{"compound": "amorphous Si₃N₄ with one added Ir atom", "system": "charge 0 e, most stable site in each amorphous cell, cell-averaged", "method": "r2SCAN", "remark": "this method missed its lab check; a learned potential made the glass; the guest binds to a flaw of the glass in some cells", "shortest interatomic distance from Ir [Å]": 2.03}